Within DFT (r2SCAN), tetragonal LaScTe (No. 129) is found to have a Drude plasma energy (mean over directions) of 2.869 eV, a Drude plasma energy (in the basal plane) of 3.098 eV, a Drude plasma energy (along c) of 2.347 eV, a resistivity times mean free path, ρλ (mean over directions) of 22.61 10⁻¹⁶ Ω m², a resistivity times mean free path, ρλ (in the basal plane) of 20.06 10⁻¹⁶ Ω m² and a resistivity times mean free path, ρλ (along c) of 30.30 10⁻¹⁶ Ω m².
Within DFT (PBEsol), monoclinic AgAl$_{5}$ (No. 12) (remark: doubtful) is found to have a Drude plasma energy (mean over directions) of 9.134 eV and a resistivity times mean free path, ρλ (mean over directions) of 7.076 10⁻¹⁶ Ω m².
Within DFT (PBEsol), cubic Y$_{3}$ScO (No. 221) is found to have a Drude plasma energy (mean over directions) of 3.323 eV, a resistivity times mean free path, ρλ (mean over directions) of 12.74 10⁻¹⁶ Ω m², a Poisson's ratio (Hill average) of 0.314, a longitudinal speed of sound in a polycrystal of 4.785 km/s, a transverse speed of sound in a polycrystal of 2.489 km/s and an elastic Debye temperature of 295.4 K.
TiRu3C (Pm-3m) was studied in DFT (PBEsol), where its Drude plasma energy (mean over directions) equals 4.090 eV, its resistivity times mean free path, ρλ (mean over directions) equals 16.34 10⁻¹⁶ Ω m², its Poisson's ratio (Hill average) equals 0.239, its longitudinal speed of sound in a polycrystal equals 7.532 km/s, its transverse speed of sound in a polycrystal equals 4.413 km/s and its elastic Debye temperature equals 626.0 K.
Within DFT (PBEsol), ZrNbTa2Ge2 (P4mm) is found to have a Drude plasma energy (mean over directions) of 4.151 eV, a Drude plasma energy (in the basal plane) of 4.648 eV, a Drude plasma energy (along c) of 2.913 eV, a resistivity times mean free path, ρλ (mean over directions) of 16.56 10⁻¹⁶ Ω m², a resistivity times mean free path, ρλ (in the basal plane) of 14.37 10⁻¹⁶ Ω m² and a resistivity times mean free path, ρλ (along c) of 23.85 10⁻¹⁶ Ω m².
hexagonal ZrPtGe (No. 186) was studied in DFT (PBEsol) (remark: doubtful), where its Drude plasma energy (mean over directions) equals 2.321 eV, its Drude plasma energy (in the basal plane) equals 2.541 eV and its Drude plasma energy (along c) equals 1.803 eV.
tetragonal ordered CuIn$_{0.5}$Ga$_{0.5}$ (No. 123) was studied in DFT (PBEsol), where its Drude plasma energy (mean over directions) equals 8.128 eV, its Drude plasma energy (in the basal plane) equals 8.693 eV, its Drude plasma energy (along c) equals 6.858 eV, its resistivity times mean free path, ρλ (mean over directions) equals 8.251 10⁻¹⁶ Ω m², its resistivity times mean free path, ρλ (in the basal plane) equals 7.519 10⁻¹⁶ Ω m² and its resistivity times mean free path, ρλ (along c) equals 10.24 10⁻¹⁶ Ω m².
Within DFT (r2SCAN), hexagonal RbAg$_{5}$ (No. 191) is found to have a Drude plasma energy (mean over directions) of 5.315 eV, a Drude plasma energy (in the basal plane) of 4.674 eV, a Drude plasma energy (along c) of 6.408 eV, a resistivity times mean free path, ρλ (mean over directions) of 17.43 10⁻¹⁶ Ω m², a resistivity times mean free path, ρλ (in the basal plane) of 21.08 10⁻¹⁶ Ω m² and a resistivity times mean free path, ρλ (along c) of 12.94 10⁻¹⁶ Ω m².
Y2RuTe (R-3m) was studied in DFT (PBEsol), where its Drude plasma energy (mean over directions) equals 1.558 eV, its Drude plasma energy (in the basal plane) equals 1.431 eV, its Drude plasma energy (along c) equals 1.784 eV, its resistivity times mean free path, ρλ (mean over directions) equals 61.92 10⁻¹⁶ Ω m², its resistivity times mean free path, ρλ (in the basal plane) equals 58.35 10⁻¹⁶ Ω m² and its resistivity times mean free path, ρλ (along c) equals 70.56 10⁻¹⁶ Ω m².
Within DFT (PBEsol), rhombohedral LaCuAs$_{2}$ (No. 166) is found to have a Drude plasma energy (mean over directions) of 4.749 eV, a Drude plasma energy (in the basal plane) of 5.364 eV, a Drude plasma energy (along c) of 3.183 eV, a resistivity times mean free path, ρλ (mean over directions) of 14.44 10⁻¹⁶ Ω m², a resistivity times mean free path, ρλ (in the basal plane) of 11.50 10⁻¹⁶ Ω m² and a resistivity times mean free path, ρλ (along c) of 29.64 10⁻¹⁶ Ω m².
Within DFT (PBEsol), hexagonal BaPtZn (No. 194) is found to have a Drude plasma energy (mean over directions) of 4.040 eV, a Drude plasma energy (in the basal plane) of 4.310 eV, a Drude plasma energy (along c) of 3.438 eV, a resistivity times mean free path, ρλ (mean over directions) of 21.41 10⁻¹⁶ Ω m², a resistivity times mean free path, ρλ (in the basal plane) of 19.20 10⁻¹⁶ Ω m² and a resistivity times mean free path, ρλ (along c) of 27.78 10⁻¹⁶ Ω m².
orthorhombic ScZr$_{3}$ (No. 25) (on the lattice of YZr3) was studied in DFT (PBEsol), where its Drude plasma energy (mean over directions) equals 2.780 eV and its resistivity times mean free path, ρλ (mean over directions) equals 22.98 10⁻¹⁶ Ω m².
Within DFT (PBEsol), tetragonal MgSn$_{3}$ (No. 139) is found to have a Drude plasma energy (mean over directions) of 8.680 eV, a Drude plasma energy (in the basal plane) of 8.390 eV, a Drude plasma energy (along c) of 9.232 eV, a resistivity times mean free path, ρλ (mean over directions) of 8.284 10⁻¹⁶ Ω m², a resistivity times mean free path, ρλ (in the basal plane) of 8.965 10⁻¹⁶ Ω m² and a resistivity times mean free path, ρλ (along c) of 7.190 10⁻¹⁶ Ω m².
Within DFT (PBEsol), cubic Mg$_{3}$GaO (No. 221) is found to have a Drude plasma energy (mean over directions) of 5.988 eV, a resistivity times mean free path, ρλ (mean over directions) of 12.12 10⁻¹⁶ Ω m², a Poisson's ratio (Hill average) of 0.259, a longitudinal speed of sound in a polycrystal of 6.089 km/s, a transverse speed of sound in a polycrystal of 3.475 km/s and an elastic Debye temperature of 463.3 K.
orthorhombic NbWAu$_{2}$ (No. 47) (on the lattice of NbWIr2) was studied in DFT (PBEsol) (remark: doubtful), where its Drude plasma energy (mean over directions) equals 6.311 eV.
cubic IrAu$_{3}$ (No. 221) was studied in DFT (PBEsol), where its Drude plasma energy (mean over directions) equals 5.232 eV, its resistivity times mean free path, ρλ (mean over directions) equals 9.118 10⁻¹⁶ Ω m², its Poisson's ratio (Hill average) equals 0.437, its longitudinal speed of sound in a polycrystal equals 3.557 km/s, its transverse speed of sound in a polycrystal equals 1.187 km/s and its elastic Debye temperature equals 158.9 K.